Simulation summary

Crystal; Space group; System; lab value; Method; Result
Pd3Au3Ga2; P-62m; Li substituting for Pd, 1 in 9; -; DFT-r2SCAN; "a 6.953 Å; c-axis length 3.009 Å; average bond length at the dopant site (12 nearest neighbors) 2.799 Å; relative variation of the volume per atom -0.170 %"
intermetallic SrFeGa₄; Pmma, no. 51; Si_{Ga} (4-fold site), 1 out of 16; -; DFT-r2SCAN; "a 7.708 Å; b lattice parameter 3.976 Å; c-axis length 7.396 Å; relative variation of the volume per atom -0.884 %"
B3 ZnO; -; Te_{O}, 1 out of 16; -; DFT-r2SCAN; "a 4.639 Å; average bond length at the dopant site (4 nearest neighbors) 2.486 Å; relative variation of the volume per atom 5.775 %"
Pb₇SnS₆Se₂; P2/m, no. 10; Cl_{S} (next to 4 Pb and 2 Sn), 1 out of 12; -; DFT-r2SCAN; "a 7.463 Å; b lattice parameter 4.252 Å; c-axis length 14.19 Å; average bond length at the dopant site (6 nearest neighbors) 3.139 Å; relative variation of the volume per atom 1.895 %"
LiInI₄O₁₂; -; 2D sheet; -; DFT-r2SCAN; "a 4.845 Å; b lattice parameter 6.512 Å; distance between the outermost atomic planes 7.026 Å"
cesium copper oxide (CsCu₃O₂); P3̄m1, no. 164; Pt_{Cu}, 11.1% Pt substitution; -; DFT-r2SCAN; "a 5.099 Å; c-axis length 5.624 Å; average bond length at the dopant site (2 nearest neighbors) 2.028 Å; relative variation of the volume per atom 0.927 %"
molybdenum aluminum carbide (Mo₂AlC); R3m, no. 160; B_{C}, 14.3% B substitution; -; DFT-r2SCAN; "a 3.018 Å; c-axis length 20.20 Å; average bond length at the dopant site (6 nearest neighbors) 2.143 Å; relative variation of the volume per atom 0.564 %"
calcium platinum gold oxide (CaPt₂AuO₆); C2/m, no. 12; -; -; DFT-PBEsol; "a 7.188 Å; b lattice parameter 10.19 Å; c-axis length 3.324 Å"
indium titanium selenide (In₂TiSe₃); P2₁/m, no. 11; -; -; rev-vdW-DF2; "a 7.784 Å; b lattice parameter 3.751 Å; c-axis length 10.35 Å; density 5.695 g/cm3; mean nearest-neighbour (NN) spacing 2.699 Å; lattice parameter β (conventional cell) 96.97 deg"
gray As; R-3m; Sn substituting for As, 1 in 54; -; r2SCAN+D3(BJ); "a 3.765 Å; c-axis length 10.66 Å; average bond length at the dopant site (3 nearest neighbors) 2.673 Å; relative variation of the volume per atom 0.206 %"
Sn₃Ge₇Si₂; P3m1, no. 156; Sb_{Sn} (next to 1 Ge and 3 Sn), 1 out of 9; -; DFT-r2SCAN; "a 4.122 Å; c-axis length 20.64 Å; average bond length at the dopant site (4 nearest neighbors) 2.739 Å; relative variation of the volume per atom 0.407 %"
intermetallic Ru₃CoNi₂Al₆; Amm2, no. 38; Ag_{Ru} (next to 8 Al, 2 Co, 1 Ni and 3 Ru), 1 out of 6; -; DFT-r2SCAN; "a 2.966 Å; b lattice parameter 5.959 Å; c-axis length 17.21 Å; average bond length at the dopant site (14 nearest neighbors) 2.767 Å; relative variation of the volume per atom 1.390 %"
zinc telluride (ZnTe); P6₄22, no. 181; Fe_{Zn}, 1 out of 12; -; DFT-HSE06; "a 4.313 Å; c-axis length 9.739 Å; average bond length at the dopant site (4 nearest neighbors) 2.713 Å; relative variation of the volume per atom 0.189 %"
intermetallic CaZn₄Al₂; I4/mmm, no. 139; -; -; DFT-r2SCAN; "a 6.783 Å; c-axis length 5.183 Å"
rutile GeO₂; P4₂/mnm, no. 136; Se_{Ge}, 12.5% Se substitution; -; DFT-HSE06; "a 4.449 Å; c-axis length 2.898 Å; average bond length at the dopant site (6 nearest neighbors) 1.986 Å; relative variation of the volume per atom 3.128 %"
wurtz-stannite Ag₂CdSiS₄; -; Na_{Cd}, 1 out of 4; -; DFT-r2SCAN; "a 7.689 Å; b lattice parameter 7.025 Å; c-axis length 6.618 Å; average bond length at the dopant site (4 nearest neighbors) 2.705 Å; relative variation of the volume per atom 0.441 %"
chalcopyrite-type ZnSnSb₂; -; -; a = 6.273, c = 12.546 Å (chalcopyrite, 298 K); DFT-r2SCAN; "a 6.327 Å; c-axis length 12.63 Å"
hafnium nickel silicide (HfNi₂Si₂); I4/mmm, no. 139; Cd_{Ni}, 1 out of 10; -; DFT-r2SCAN; "a 3.742 Å; c-axis length 9.831 Å; average bond length at the dopant site (4 nearest neighbors) 2.460 Å; relative variation of the volume per atom 3.197 %"
radium thallium tantalum oxide (Ra₂TlTaO₆); Fm3̄m, no. 225; -; -; DFT-HSE06; "a 8.487 Å; density 10.14 g/cm3; mean nearest-neighbour (NN) spacing 2.219 Å; smallest interatomic separation 1.990 Å"
niobium molybdenum silicide (Nb₂MoSi₂); P4/mbm, no. 127; -; -; DFT-r2SCAN; "a 6.587 Å; c-axis length 3.531 Å"
CuIrS2; P21/m; -; -; DFT-PBEsol; "a 6.169 Å; b lattice parameter 3.559 Å; c-axis length 6.837 Å"
TiTa3Mo4; P4/mmm; Nb substituting for Ta (site 2 of 3), 1 in 12; -; DFT-r2SCAN; "a 4.529 Å; c-axis length 6.402 Å; average bond length at the dopant site (8 nearest neighbors) 2.767 Å; relative variation of the volume per atom -0.007 %"
Ga₃Al₃N₂P₄; Pm, no. 6; -; -; DFT-r2SCAN; "a 6.260 Å; b lattice parameter 3.617 Å; c-axis length 8.843 Å"
K₂SnSeTe; P2₁/m, no. 11; Bi_{Te}, 12.5% Bi substitution; -; DFT-r2SCAN; "a 9.218 Å; b lattice parameter 4.443 Å; c-axis length 9.843 Å; average bond length at the dopant site (2 nearest neighbors) 2.963 Å; relative variation of the volume per atom -0.182 %"